Computed values

With r2SCAN+rVV10, we obtain for RbAg$_{3}$TeSe [C2/m, #12] a maximum eigenvalue of the hole effective-mass tensor of 7.66 m_e, an energy separation to the next band at the valence band maximum of 0.30 eV, a closest approach in energy of the next band to the lowest conduction band in the vicinity of the CBM of 1.05 eV, a closest approach in energy of the top valence band to the next lower band around the VBM of 0.18 eV, a larger of the average electron and hole effective masses of 0.44 m_e and an electron vs. hole anisotropy contrast of 14.5.